Relaxed structures from a DFT study of these cases:
- C on O's site with added H near the interface of amorphous SiO2 on amorphous InGaZnO4
- C on O's site near the interface of amorphous SiO2 on amorphous InGaZnO4

They can include metastable forms and reference structures, such as a clean host or a free molecule. Learned potentials proposed many of the starting structures, and made any amorphous part.

A periodic cell (CGa20HIn20O149Si35Zn20, charge +7), relaxed in HSE06:
246
Lattice="11 0 0 0 11 0 0 0 26.3236" pbc="T T T"
Si 8.942 9.922 0.02
Zn 0.709 5.771 0.076
O 6.513 1.974 0.256
O 4.612 3.969 0.311
O 2.489 2.275 0.44
O 9.711 6.878 0.398
Ga 6.021 0.233 0.496
Zn 8.492 2.242 0.459
O 9.368 0.399 0.612
O 1.892 7.372 0.586
O 2.177 10.282 0.752
In 5.463 5.768 1.094
H 10.091 0.573 1.254
O 9.374 8.916 1.292
Zn 2.887 3.976 1.405
O 0.966 4.453 1.446
C 9.537 7.625 1.376
O 6.546 7.494 1.669
Ga 2.179 8.723 1.851
In 2.026 1.136 2.042
O 8.917 3.23 2.03
O 6.019 10.72 2.205
Ga 10.671 3.521 2.338
O 0.043 1.564 2.491
Zn 5.486 8.927 2.498
O 3.911 5.233 2.593
O 9.529 7.162 2.575
O 3.724 8.248 2.648
O 6.586 4.827 2.823
O 5.662 2.462 3.326
Zn 7.548 2.935 3.348
O 1.003 9.012 3.312
O 3.197 10.988 3.253
O 2.51 2.844 3.443
In 7.342 6.625 3.379
Ga 5.006 4.123 3.594
In 5.146 0.598 3.879
O 10.759 4.529 3.902
Zn 3.915 6.86 3.969
Zn 1.653 4.585 4.162
In 10.346 0.935 4.355
O 8.23 1.126 4.372
In 10.34 8.035 4.36
Ga 2.172 10.028 4.423
O 5.743 7.043 4.678
O 5.971 9.915 4.796
O 8.627 6.698 5.023
Zn 7.789 10.288 5
Ga 2.531 2.049 5.142
O 2.52 6.064 5.063
O 9.763 9.913 5.064
O 1.301 0.54 5.181
O 7.594 3.743 5.407
O 4.67 4.368 5.419
In 9.506 4.668 5.483
O 3.004 8.842 5.505
O 4.114 1.279 5.601
O 10.117 2.487 5.846
O 0.209 7.22 6.04
O 1.9 3.536 6.093
Zn 6.926 6.702 6.182
Zn 4.879 9.135 6.195
In 8.158 1.855 6.385
Ga 2.023 7.557 6.409
Ga 6.026 3.909 6.515
Ga 3.199 4.935 6.523
Zn 10.056 10.183 7.103
O 8.041 10.804 7.066
O 6.172 2.188 7.196
Zn 0.417 2.404 7.241
O 6.329 8.162 7.323
Ga 4.508 1.11 7.414
O 9.477 5.3 7.457
O 3.015 6.499 7.55
O 6.671 5.274 7.625
Ga 10.292 7.008 7.667
O 4.178 10.255 7.688
O 2.656 1.574 7.848
O 9.303 8.532 7.922
O 1.462 8.705 7.95
O 3.983 4.032 8.036
Ga 7.615 9.289 8.019
O 10.964 0.571 8.096
In 2.007 10.636 8.113
O 8.522 2.591 8.383
Ga 8.077 4.449 8.608
Ga 2.568 3.135 8.808
O 0.738 3.472 8.887
Zn 5.795 7.263 8.933
O 0.413 6.497 9.022
O 5.137 1.086 9.199
Ga 6.762 1.904 9.17
In 2.347 7.31 9.437
Zn 9.749 1.398 9.602
Ga 10.878 4.898 9.704
O 6.935 9.403 9.715
Zn 4.858 4.408 9.82
O 4.285 8.121 9.821
O 6.638 3.614 9.92
In 4.821 10.12 9.888
O 9.032 5.09 10.046
O 2.503 10.63 10.188
O 7.785 1.024 10.514
O 3.258 3.103 10.523
O 3.52 5.784 10.592
O 6.291 6.427 10.622
Zn 0.836 9.845 10.877
O 10.223 10.815 10.924
In 8.28 9.959 11.189
Ga 7.988 6.04 11.304
In 3.007 1.249 11.38
O 9.783 2.559 11.436
O 0.593 5.088 11.406
O 1.498 8.159 11.357
Ga 4.7 6.932 11.52
Zn 2.455 4.495 11.649
O 4.897 0.327 11.699
In 7.724 2.742 11.845
O 9.015 7.486 11.752
O 1.275 1.713 12.307
Ga 10.562 1.161 12.412
O 4.612 8.541 12.423
O 7.623 4.721 12.529
In 0.132 6.973 12.46
Zn 10.582 3.969 12.649
O 5.851 2.566 12.876
O 7.53 9.62 13.035
Si 5.116 1.111 13.127
O 4.511 5.719 13.135
In 2.709 8.765 13.352
O 3.604 1.445 13.518
O 2.447 4.214 13.605
O 2.113 6.805 13.596
O 9.836 10.979 13.609
O 10.18 5.558 13.687
Zn 8.515 7.99 13.674
In 6.051 4.426 13.848
Ga 5.734 9.185 13.816
O 1.31 10.181 13.767
O 10.421 8.389 13.876
O 5.893 0.118 14.104
O 8.232 2.145 14.051
O 10.766 2.636 14.08
Si 3.119 5.628 14.073
Zn 7.847 0.233 14.33
In 1.898 2.276 14.343
Si 10.828 9.876 14.342
O 6.676 7.675 14.444
O 4.085 9.146 14.859
Si 9.437 2.605 15.059
Si 9.815 5.526 15.276
O 8.687 6.678 15.531
O 9.167 4.086 15.608
O 6.446 5.229 15.585
O 3.555 5.729 15.594
Si 7.045 6.698 15.725
O 10.453 10.06 15.902
O 0.157 5.769 16.104
O 9.743 1.585 16.253
O 1.919 2.008 16.271
Si 4.034 9.651 16.424
O 7.929 10.838 16.44
O 5.404 10.472 16.518
O 2.73 10.524 16.727
Si 9.547 0.07 16.788
O 4.383 3.666 16.904
Si 3.663 5.103 17.101
O 6.626 7.395 17.089
Si 6.551 0.193 17.343
O 6.278 1.787 17.337
Si 2.413 0.991 17.397
O 4.171 8.381 17.375
O 2.15 5.002 17.648
Si 0.656 5.629 17.64
Si 4.956 2.548 17.934
Si 5.306 7.441 18.037
O 3.788 1.456 18.129
O 4.592 5.993 18.078
O 0.662 7.125 18.25
O 9.852 10.871 18.328
O 10.62 4.667 18.42
O 1.269 0.865 18.511
O 6.631 10.572 18.805
Si 10.841 0.807 19.239
O 10.04 2.209 19.291
O 5.374 3.253 19.316
O 5.875 8.067 19.417
O 2.651 8.225 19.643
Si 10.344 3.73 19.703
Si 1.193 7.526 19.717
Si 6.015 9.608 19.95
O 3.105 4.138 20.339
O 4.503 9.982 20.406
O 1.327 6.154 20.55
O 0.214 8.555 20.485
O 0.644 3.634 20.639
Si 4.677 3.955 20.577
O 9.136 4.36 20.608
O 0.076 0.176 20.694
O 5.249 5.447 20.84
Si 3.371 8.945 20.904
Si 1.766 4.692 21.021
O 6.978 9.832 21.21
Si 0.628 9.836 21.396
O 2.224 9.782 21.683
O 3.991 7.727 21.81
O 4.893 3.049 21.896
Si 4.975 6.477 22.038
Si 8.792 4.082 22.145
O 7.488 3.184 22.296
O 6.44 7.047 22.389
O 1.913 4.798 22.63
O 6.186 0.94 22.735
Si 6.838 10.471 22.69
Si 6.109 2.527 22.799
O 10.921 9.774 22.846
O 10.073 3.431 22.893
O 8.917 8.08 22.851
O 8.486 5.469 23.047
Si 7.813 6.973 23.158
O 8.374 10.631 23.241
O 4.375 5.6 23.311
Si 9.482 9.486 23.437
O 5.963 9.498 23.599
Si 2.988 4.913 23.79
O 5.822 3.032 24.323
O 3.018 3.437 24.486
Si 10.457 3.416 24.451
O 2.658 0.65 24.806
O 0.644 2.399 24.829
O 7.496 7.04 24.784
O 2.422 6.018 24.918
O 2.814 8.861 24.944
O 10.675 4.976 24.989
O 9.71 9.393 25.072
Si 2.217 2.191 25.152
O 9.062 3.128 25.235
In 6.003 8.503 25.285
In 8.623 5.319 25.356
Si 2.944 7.392 25.631
Si 3.052 10.325 25.648
Si 5.906 3.361 25.873
O 4.524 7.209 26.033
O 4.647 10.306 26.031
O 6.923 4.615 26.225
O 7.338 9.989 26.192

A periodic cell (CGa20HIn20O149Si35Zn20, charge +5), relaxed in HSE06:
246
Lattice="11 0 0 0 11 0 0 0 26.3236" pbc="T T T"
O 6.799 4.532 0.06
Zn 0.845 5.578 0.234
O 9.664 0.348 0.284
O 6.613 1.851 0.293
Zn 8.748 1.954 0.274
O 4.546 3.709 0.349
Ga 6.057 0.124 0.508
O 1.788 7.358 0.452
O 2.299 2.288 0.553
O 2.186 10.234 0.673
In 5.16 5.738 0.764
H 9.493 7.116 0.976
O 6.425 7.41 1.142
O 9.226 6.211 1.212
O 9.598 8.893 1.214
Ga 2.158 8.676 1.74
O 9.043 3.182 1.75
Zn 3.112 3.654 1.817
O 1.105 4.543 1.835
In 1.799 0.884 1.924
O 5.819 10.644 2.214
Ga 10.685 3.451 2.438
O 3.727 8.106 2.354
Zn 5.532 8.795 2.484
C 9.289 9.081 2.47
O 4.398 5.126 2.621
In 7.644 6.577 2.639
O 0.154 1.638 2.814
O 8.402 9.871 2.783
Zn 7.785 2.636 3.091
O 5.846 2.515 3.242
O 1.168 9.215 3.232
O 3.212 0.207 3.263
O 7.337 4.732 3.499
O 2.533 3.03 3.64
Zn 3.97 6.804 3.734
Ga 5.547 4.217 3.791
O 5.931 7.331 3.834
In 5.192 0.697 3.886
Zn 1.489 4.736 3.979
O 10.57 4.258 4.129
In 10.392 8.318 4.223
Ga 2.331 10.109 4.411
O 8.388 1.359 4.476
O 8.619 6.994 4.556
In 10.534 1.048 4.674
Zn 7.963 10.468 4.782
O 2.567 6.085 4.851
O 6.103 10.104 4.93
In 8.861 4.926 5.131
Ga 2.609 2.132 5.245
O 9.932 10.093 5.248
O 3.218 8.822 5.342
Zn 6.94 7.598 5.397
O 1.575 0.491 5.469
O 4.921 4.628 5.483
O 4.286 1.51 5.659
O 0.306 7.415 5.818
O 7.474 3.654 5.98
Zn 4.92 9.33 6.231
O 2.012 3.62 6.316
Ga 3.288 5.04 6.325
Ga 2.104 7.643 6.267
O 10.267 2.078 6.396
In 8.204 1.845 6.65
Zn 0.039 3.706 6.933
Ga 5.879 3.942 6.931
O 9.782 5.254 6.996
O 6.343 8.124 7.113
Zn 10.04 10.174 7.227
O 8.068 10.805 7.176
O 2.969 6.482 7.404
Ga 10.357 6.977 7.394
Ga 4.552 1.162 7.512
O 6.128 2.113 7.643
O 9.242 8.385 7.73
O 4.279 10.352 7.696
O 1.659 8.742 7.785
O 4.125 4.101 7.937
In 1.987 10.735 7.902
O 2.802 1.605 7.983
O 6.654 5.263 8.013
Ga 7.607 9.215 7.967
Ga 2.475 3.314 8.498
O 0.004 0.024 8.639
O 8.54 2.543 8.668
Zn 5.879 6.937 8.72
O 0.7 3.716 8.805
O 0.378 6.614 8.888
Ga 7.865 4.251 8.97
In 2.352 7.335 9.325
Ga 6.644 1.74 9.517
O 4.386 7.926 9.544
O 4.994 0.931 9.727
Zn 9.791 1.343 9.723
Ga 10.844 5.075 9.707
O 6.97 9.359 9.676
In 4.774 9.883 9.834
Zn 4.791 4.376 9.87
O 9.009 5.183 10.028
O 2.578 10.515 10.024
O 6.529 3.504 10.133
O 3.122 3.227 10.31
Zn 0.696 9.874 10.336
O 3.48 5.821 10.55
O 7.798 0.934 10.713
O 6.319 6.414 10.657
In 3.047 1.29 10.953
O 10.228 10.79 11.141
O 1.439 8.283 11.19
In 8.326 9.847 11.203
O 0.56 5.229 11.383
Ga 7.965 6.034 11.415
O 9.926 2.531 11.516
Ga 4.727 6.918 11.456
Zn 2.393 4.534 11.563
O 8.984 7.529 11.771
In 7.885 2.676 12.039
O 4.672 8.665 12.147
O 1.509 1.724 12.343
O 4.019 0.363 12.483
Ga 10.764 1.121 12.508
In 0.178 7.097 12.464
O 5.879 2.412 12.61
O 7.566 4.678 12.591
Zn 10.719 3.999 12.682
In 2.739 9.078 13.032
O 4.445 5.748 13.077
O 7.532 9.635 13.061
Si 4.976 1.281 13.422
O 2.247 4.41 13.523
O 2.168 7.051 13.498
O 9.861 0.052 13.738
O 10.2 5.598 13.653
Zn 8.495 7.995 13.716
Ga 5.727 9.245 13.705
In 5.784 4.195 13.773
O 10.399 8.43 13.893
O 1.301 10.249 13.852
Si 3.039 5.777 13.995
O 5.908 0.168 14.116
O 8.247 2.154 14.126
O 10.838 2.62 14.098
Zn 7.856 0.234 14.324
In 2.072 2.389 14.33
O 4.166 2.363 14.314
O 6.564 7.644 14.315
Si 10.832 9.9 14.403
O 4.074 9.186 14.685
Si 9.509 2.58 15.083
Si 9.766 5.535 15.219
O 6.33 5.144 15.412
O 8.563 6.628 15.409
O 3.44 5.731 15.539
O 9.225 4.07 15.605
Si 6.902 6.615 15.559
O 10.437 10.008 15.969
O 0.056 5.861 16.104
O 1.781 1.961 16.232
O 9.748 1.559 16.297
Si 4.005 9.615 16.275
O 5.408 10.352 16.513
O 7.906 10.829 16.459
O 2.735 10.528 16.591
Si 9.521 0.038 16.814
O 4.302 3.685 16.926
O 6.506 7.295 16.948
Si 3.564 5.11 17.052
O 4.055 8.313 17.196
Si 6.505 0.171 17.318
Si 2.357 0.949 17.321
O 6.184 1.754 17.25
O 2.051 4.975 17.601
Si 0.559 5.605 17.618
Si 4.888 2.527 17.89
Si 5.209 7.431 17.913
O 3.712 1.442 18.075
O 4.471 6.002 18.051
O 0.578 7.069 18.295
O 10.536 4.607 18.376
O 9.797 10.784 18.357
O 1.247 0.712 18.459
O 6.577 10.633 18.824
Si 10.84 0.691 19.229
O 10.058 2.103 19.254
O 5.372 3.162 19.291
O 5.803 8.108 19.262
Si 10.322 3.632 19.646
O 2.618 8.186 19.614
Si 1.185 7.444 19.73
Si 5.951 9.606 19.91
O 3.149 4.001 20.387
O 4.435 9.961 20.372
O 0.664 3.556 20.519
O 1.413 6.068 20.533
O 0.201 8.435 20.539
Si 4.733 3.854 20.588
O 9.12 4.186 20.594
O 0.091 0.07 20.69
O 5.275 5.365 20.823
Si 3.354 8.88 20.88
Si 1.781 4.578 20.979
O 6.862 9.737 21.222
Si 0.611 9.732 21.425
O 4.029 7.662 21.744
O 2.21 9.672 21.711
O 5.022 2.955 21.9
Si 4.974 6.388 22.028
Si 8.827 3.942 22.153
O 7.607 2.931 22.366
O 6.418 6.901 22.489
O 1.833 4.63 22.594
Si 6.814 10.317 22.74
O 8.89 7.922 22.787
O 6.152 0.791 22.86
Si 6.175 2.39 22.867
O 10.183 3.432 22.893
O 10.895 9.653 22.866
O 8.484 5.317 22.969
O 4.284 5.503 23.244
Si 7.84 6.779 23.178
O 8.379 10.484 23.198
Si 9.448 9.304 23.426
Si 2.887 4.878 23.748
O 6.041 9.304 23.698
O 5.861 2.953 24.376
Si 10.438 3.449 24.474
O 2.939 3.48 24.582
O 2.266 6.057 24.747
O 7.601 6.836 24.814
O 2.717 8.921 24.837
O 2.68 0.724 24.852
O 0.587 2.399 24.888
O 9.605 9.098 25.044
Si 2.155 2.225 25.243
O 8.982 3.174 25.156
O 10.693 4.948 25.173
In 6.18 8.344 25.428
Si 2.8 7.424 25.45
Si 3.09 10.335 25.579
In 8.617 5.222 25.715
O 4.375 7.155 25.779
Si 5.919 3.197 25.956
O 4.661 10.28 25.969
O 7.405 9.936 26.263
Si 9.046 9.951 26.279

A periodic cell (CGa20HIn20O149Si35Zn20, charge +5), relaxed in HSE06:
246
Lattice="11 0 0 0 11 0 0 0 26.3236" pbc="T T T"
O 6.795 4.475 0.001
Zn 0.984 5.479 0.144
O 6.61 1.798 0.285
Zn 8.737 1.901 0.298
O 9.68 0.306 0.374
O 4.553 3.642 0.368
Ga 6.064 0.075 0.542
O 1.977 7.188 0.463
O 2.291 2.241 0.564
In 5.191 5.674 0.734
O 2.078 10.161 0.66
O 6.333 7.425 1.138
H 9.817 6.679 1.232
O 9.117 6.019 1.303
O 10.765 8.212 1.406
C 9.678 8.841 1.462
Ga 1.879 8.593 1.726
O 9.01 3.117 1.778
Zn 3.112 3.601 1.839
O 1.086 4.52 1.815
In 1.726 0.813 1.893
O 5.943 10.614 2.276
Ga 10.649 3.472 2.432
Zn 5.352 8.807 2.43
O 3.498 8.262 2.49
O 4.373 5.157 2.594
O 9.003 8.805 2.556
In 7.611 6.739 2.651
O 0.168 1.672 2.839
Zn 7.75 2.659 3.124
O 3.199 0.259 3.25
O 5.822 2.556 3.265
O 1.042 9.325 3.32
O 7.304 4.834 3.49
O 2.552 3.104 3.685
Zn 3.893 6.825 3.687
Ga 5.533 4.279 3.786
O 5.854 7.39 3.819
In 5.188 0.711 3.88
Zn 1.46 4.766 3.952
O 10.536 4.301 4.115
In 10.331 8.378 4.247
Ga 2.336 10.131 4.394
O 8.353 1.352 4.497
O 8.601 7.083 4.591
In 10.513 1.058 4.67
O 2.519 6.112 4.852
O 6.069 10.104 4.97
In 8.82 4.992 5.101
Zn 7.882 10.543 5.073
Ga 2.595 2.149 5.247
O 9.832 10.119 5.243
Zn 6.868 7.697 5.367
O 3.179 8.87 5.392
O 1.559 0.516 5.469
O 4.897 4.67 5.481
O 4.275 1.512 5.661
O 0.27 7.462 5.838
O 7.445 3.692 5.956
Ga 3.259 5.07 6.311
Ga 2.065 7.673 6.279
Zn 4.87 9.337 6.273
O 10.26 2.101 6.389
O 2 3.633 6.35
In 8.21 1.926 6.681
Zn 0.014 3.747 6.92
Ga 5.856 3.978 6.926
O 9.749 5.283 6.975
O 6.329 8.156 7.13
O 8.042 10.84 7.192
Zn 10.034 10.192 7.253
O 2.941 6.506 7.404
Ga 10.326 6.997 7.403
Ga 4.548 1.187 7.511
O 6.122 2.142 7.658
O 4.275 10.382 7.732
O 9.229 8.423 7.758
O 1.628 8.768 7.813
O 4.112 4.126 7.932
In 1.983 10.757 7.907
O 2.802 1.621 7.999
O 6.639 5.29 8.013
Ga 7.588 9.233 8
Ga 2.447 3.338 8.47
O 10.994 0.065 8.642
O 8.544 2.595 8.682
Zn 5.854 6.952 8.722
O 0.668 3.73 8.801
O 0.354 6.626 8.89
Ga 7.836 4.288 8.99
In 2.332 7.351 9.33
Ga 6.62 1.769 9.541
O 4.37 7.947 9.547
Zn 9.792 1.382 9.735
Ga 10.825 5.087 9.713
O 6.959 9.397 9.702
O 4.983 0.953 9.762
Zn 4.76 4.389 9.86
In 4.758 9.903 9.865
O 8.991 5.212 10.041
O 2.564 10.537 10.038
O 6.503 3.535 10.141
O 3.092 3.251 10.296
Zn 0.692 9.894 10.344
O 3.467 5.842 10.551
O 7.806 0.968 10.709
O 6.313 6.447 10.662
In 3.039 1.318 10.953
O 10.226 10.811 11.149
O 1.428 8.297 11.198
In 8.324 9.881 11.22
O 0.547 5.247 11.386
Ga 7.951 6.058 11.43
O 9.928 2.551 11.53
Ga 4.716 6.935 11.456
Zn 2.378 4.552 11.557
O 8.977 7.549 11.785
In 7.891 2.7 12.057
O 4.662 8.685 12.147
O 1.504 1.748 12.351
O 4.001 0.383 12.492
Ga 10.763 1.136 12.521
In 0.164 7.111 12.467
O 5.886 2.41 12.602
O 7.547 4.696 12.598
Zn 10.734 4.011 12.699
In 2.728 9.091 13.035
O 4.429 5.761 13.074
O 7.522 9.657 13.074
Si 4.972 1.294 13.419
O 2.229 4.423 13.52
O 2.155 7.065 13.506
O 9.852 0.064 13.745
O 10.194 5.607 13.662
Zn 8.489 8.013 13.726
Ga 5.719 9.255 13.711
In 5.756 4.197 13.77
O 1.294 10.268 13.849
O 10.394 8.444 13.901
Si 3.026 5.789 13.995
O 5.889 0.18 14.133
O 8.242 2.162 14.14
O 10.834 2.626 14.114
Zn 7.841 0.248 14.342
In 2.073 2.404 14.332
O 4.172 2.401 14.297
O 6.558 7.649 14.307
Si 10.828 9.914 14.407
O 4.068 9.182 14.69
Si 9.505 2.586 15.099
Si 9.759 5.543 15.227
O 6.323 5.147 15.404
O 8.554 6.636 15.412
O 3.435 5.723 15.537
O 9.221 4.078 15.617
Si 6.892 6.618 15.551
O 10.445 10.018 15.975
O 0.048 5.869 16.114
O 1.793 1.962 16.231
O 9.738 1.563 16.312
Si 4.002 9.604 16.281
O 5.416 10.321 16.525
O 7.908 10.818 16.47
O 2.741 10.53 16.594
Si 9.523 0.037 16.824
O 4.306 3.674 16.915
O 6.489 7.298 16.937
Si 3.562 5.096 17.047
O 6.183 1.732 17.245
O 4.034 8.301 17.203
Si 6.505 0.151 17.33
Si 2.363 0.95 17.323
O 2.048 4.956 17.592
Si 0.558 5.59 17.621
Si 4.895 2.52 17.883
Si 5.197 7.42 17.909
O 4.467 5.987 18.047
O 3.715 1.442 18.082
O 0.586 7.043 18.318
O 10.537 4.582 18.369
O 9.804 10.768 18.364
O 1.247 0.714 18.455
O 6.574 10.619 18.84
Si 10.847 0.675 19.235
O 10.05 2.079 19.263
O 5.399 3.166 19.272
O 5.8 8.088 19.256
Si 10.338 3.608 19.642
O 2.632 8.129 19.647
Si 1.185 7.413 19.758
Si 5.951 9.578 19.916
O 3.188 4.052 20.348
O 4.437 9.929 20.384
O 0.705 3.512 20.476
O 0.207 8.424 20.547
Si 4.766 3.864 20.568
O 9.154 4.17 20.604
O 1.377 6.042 20.579
O 0.12 0.055 20.692
O 5.348 5.359 20.822
Si 3.37 8.839 20.905
Si 1.799 4.548 20.964
O 6.862 9.675 21.232
Si 0.628 9.716 21.435
O 2.224 9.633 21.731
O 4.064 7.629 21.769
O 5.022 2.942 21.872
Si 5.014 6.354 22.043
Si 8.845 3.914 22.158
O 7.6 2.931 22.366
O 1.859 4.525 22.578
O 6.437 6.872 22.567
Si 6.818 10.294 22.736
O 6.157 0.769 22.794
Si 6.168 2.366 22.841
O 8.907 7.908 22.802
O 10.188 3.368 22.895
O 10.904 9.651 22.871
O 8.528 5.292 22.977
O 4.308 5.422 23.211
Si 7.884 6.747 23.21
O 8.383 10.469 23.186
Si 9.459 9.298 23.432
Si 2.916 4.799 23.721
O 6.035 9.33 23.737
O 5.833 2.88 24.361
Si 10.453 3.375 24.474
O 2.953 3.421 24.591
O 2.299 6.001 24.693
O 7.675 6.805 24.849
O 2.707 0.658 24.884
O 0.606 2.323 24.873
O 2.751 8.855 24.858
O 9.621 9.109 25.048
O 9.002 3.104 25.169
O 10.718 4.871 25.177
Si 2.171 2.162 25.252
Si 2.886 7.343 25.423
In 6.226 8.3 25.423
Si 3.073 10.265 25.629
In 8.646 5.154 25.742
O 4.463 7.053 25.671
Si 5.91 3.133 25.939
O 4.628 10.214 26.094
O 7.42 9.907 26.288
Si 9.065 9.908 26.321

A periodic cell (CGa20HIn20O149Si35Zn20, charge +4, net moment 1 μB), relaxed in HSE06:
246
Lattice="11 0 0 0 11 0 0 0 26.3236" pbc="T T T"
O 6.873 4.751 0
O 7.582 10.049 0.035
O 9.764 0.66 0.216
O 6.716 2.012 0.273
Zn 0.375 6.035 0.28
O 4.694 3.846 0.415
O 1.542 7.733 0.377
Zn 8.832 2.249 0.473
Ga 6.277 0.284 0.609
O 2.007 10.542 0.636
O 2.277 2.639 0.665
O 9.483 6.367 0.823
In 5.307 5.915 0.878
H 1.208 3.83 1.167
O 9.898 9.263 1.167
O 6.348 7.799 1.254
Ga 0.782 9.181 1.419
O 0.59 4.495 1.534
In 8.409 7.761 1.723
In 1.715 1.151 2.006
O 8.823 3.236 2.097
Zn 3.886 3.359 2.062
O 6.324 10.847 2.379
Zn 5.324 9.11 2.634
O 4.477 5.384 2.721
Ga 10.444 3.664 2.764
O 1.234 6.648 2.952
C 0.523 7.57 2.953
O 0.98 10.323 2.986
O 5.811 2.801 3.084
O 0.333 2.078 3.184
O 3.886 10.376 3.236
O 3.135 2.104 3.349
Zn 7.787 2.392 3.424
O 8.298 8.418 3.649
Ga 5.735 4.498 3.848
Zn 7.681 10.229 3.752
In 5.119 0.97 3.92
O 8.699 0.767 4.056
O 7.217 5.489 4.051
Zn 3.803 6.843 4.068
Ga 2.399 10.012 4.196
O 10.225 4.565 4.338
O 5.345 8.007 4.253
In 10.714 0.556 4.526
In 10.098 7.932 4.78
O 2.607 8.403 4.919
Zn 7.034 7.242 4.961
O 2.594 5.832 5.121
Ga 2.681 2.133 5.202
Zn 0.848 4.956 5.184
O 6.402 10.802 5.158
O 1.873 0.426 5.35
O 7.393 2.875 5.388
O 4.938 4.452 5.503
In 8.488 4.727 5.606
O 10.634 9.713 5.62
O 4.412 1.799 5.801
Zn 5.267 9.332 5.795
O 8.742 6.837 5.927
O 1.958 3.519 6.138
O 0.333 6.738 6.104
O 10.148 1.554 6.209
In 8.079 1.036 6.286
Ga 2.053 7.415 6.376
Ga 3.407 4.814 6.491
Ga 5.877 3.272 6.613
O 6.323 8.017 6.956
O 4.04 10.112 7.048
O 6.94 4.571 7.419
O 9.666 4.681 7.408
In 1.912 10.538 7.365
Ga 4.532 0.801 7.53
Zn 10.596 2.832 7.457
O 3.293 6.431 7.485
Ga 10.07 6.565 7.525
Zn 10.118 9.782 7.531
O 6.237 1.625 7.554
O 8.24 10.436 7.577
O 1.685 8.547 7.826
O 4.088 3.833 7.996
Zn 4.974 7.245 8.011
O 2.799 1.302 8.053
Ga 7.607 8.771 8.061
O 9.314 8.078 8.29
O 8.825 2.232 8.434
Ga 2.551 2.974 8.706
Ga 8.074 3.914 8.69
O 0.296 10.838 8.684
O 0.412 6.241 8.844
O 0.76 3.346 8.928
Ga 6.65 1.372 9.38
In 2.188 7.163 9.44
O 4.983 0.526 9.513
O 4.215 7.862 9.643
Zn 9.669 1.007 9.669
Ga 10.828 4.768 9.713
Zn 4.998 4.272 9.822
O 6.908 8.987 9.771
O 6.691 3.171 9.909
O 8.963 4.907 9.995
In 4.925 9.63 10.293
Zn 0.912 9.9 10.335
O 3.314 3.056 10.427
O 6.104 5.909 10.526
O 7.786 0.618 10.584
O 3.3 5.718 10.602
O 1.284 8.158 11.143
In 8.401 9.522 11.122
O 2.92 10.247 11.069
O 10.237 10.625 11.064
Ga 7.831 5.808 11.216
In 3.3 1.238 11.345
O 0.483 5.015 11.421
Ga 4.678 6.718 11.382
O 9.678 2.406 11.487
Zn 2.339 4.342 11.574
O 8.818 7.303 11.712
In 7.604 2.478 11.875
O 5.579 1.883 12.088
O 1.346 1.709 12.156
O 4.816 8.498 12.172
Ga 10.644 1.045 12.353
In 0.172 6.933 12.447
O 7.534 4.51 12.542
Zn 10.354 3.916 12.594
In 2.698 9.009 12.931
O 7.563 9.51 12.992
O 4.562 5.763 13.124
O 3.56 1.092 13.438
O 2.198 6.931 13.413
O 2.445 4.264 13.528
Si 5.141 1.451 13.608
Zn 8.476 7.846 13.645
O 9.865 -0.001 13.673
O 10.107 5.554 13.662
Ga 5.762 9.164 13.731
O 10.357 8.361 13.775
O 5.917 0.07 13.948
O 1.291 10.13 13.894
O 8.176 2.074 14.028
O 10.76 2.628 14.038
In 6.058 4.452 14.018
Si 3.122 5.699 13.966
Zn 7.874 0.129 14.181
In 1.925 2.257 14.172
Si 10.793 9.816 14.345
O 6.658 7.707 14.515
O 5.328 2.685 14.584
O 4.051 9.189 14.637
Si 9.421 2.541 14.988
Si 9.762 5.478 15.249
O 9.114 4.029 15.546
O 3.462 5.752 15.531
O 8.682 6.666 15.571
O 6.407 5.343 15.741
Si 7.045 6.779 15.814
O 10.325 9.929 15.903
O 1.997 2.107 16.124
O 0.112 5.713 16.071
O 9.74 1.529 16.194
Si 3.993 9.711 16.205
O 5.333 10.579 16.404
O 7.859 10.843 16.431
O 2.703 10.589 16.571
Si 9.478 0.026 16.739
O 4.353 3.763 17.002
Si 3.615 5.181 17.055
Si 2.406 1.055 17.249
O 6.652 7.53 17.166
O 4.155 8.464 17.194
Si 6.48 0.234 17.292
O 6.25 1.827 17.383
O 2.112 5.056 17.647
Si 0.607 5.634 17.606
Si 4.919 2.592 17.946
O 4.513 6.123 18.02
Si 5.239 7.557 17.977
O 3.74 1.491 18.073
O 0.586 7.139 18.201
O 1.202 0.932 18.311
O 9.798 10.89 18.29
O 10.571 4.702 18.425
O 6.529 10.595 18.764
Si 10.825 0.847 19.121
O 10.024 2.243 19.256
O 5.338 3.224 19.375
O 5.701 8.164 19.41
O 2.584 8.278 19.561
Si 10.313 3.756 19.704
Si 1.141 7.547 19.653
Si 5.874 9.703 19.935
O 4.356 10.104 20.342
O 3.098 4.152 20.372
O 0.146 8.569 20.412
O 1.327 6.192 20.508
O 0.129 0.216 20.562
O 0.628 3.675 20.623
Si 4.672 3.986 20.614
O 9.109 4.359 20.632
O 5.231 5.494 20.83
Si 3.295 8.992 20.832
Si 1.751 4.731 21.013
Si 0.563 9.863 21.305
O 6.754 9.9 21.264
O 3.97 7.8 21.723
O 2.142 9.764 21.656
O 4.923 3.135 21.968
Si 4.956 6.56 22.004
Si 8.786 4.112 22.187
O 7.533 3.131 22.34
O 6.411 7.13 22.373
O 1.897 4.847 22.617
O 10.809 9.85 22.718
O 8.862 8.091 22.815
Si 6.724 10.502 22.77
O 6.09 0.982 22.862
Si 6.12 2.578 22.877
O 10.107 3.538 22.921
O 8.409 5.491 23.048
Si 7.761 6.993 23.18
O 8.292 10.646 23.199
O 4.345 5.731 23.289
Si 9.414 9.509 23.381
Si 2.904 5.193 23.799
O 5.926 9.551 23.783
O 5.889 3.136 24.393
Si 10.525 3.626 24.474
O 2.988 3.844 24.71
O 2.301 6.454 24.664
O 0.716 2.596 24.844
O 7.449 7.082 24.802
O 10.783 5.176 24.947
O 2.874 9.225 24.937
O 2.934 1.067 25.026
O 9.716 9.39 24.972
Si 2.256 2.539 25.34
O 9.123 3.357 25.279
In 8.661 5.43 25.502
In 6.046 8.584 25.503
Si 2.739 7.719 25.554
Si 3.146 10.62 25.746
Si 6.039 3.37 25.96
O 4.261 7.384 26.1
Si 9.246 10.205 26.274
O 4.699 10.488 26.318
